First-principles data

Crystal; Case; Functional; r(Pt–Cl) [Å]
[PtCl6]²⁻ in aqueous solution; octahedral coordination, spin singlet; B3LYP-D4/C-PCM with no outer waters; 2.373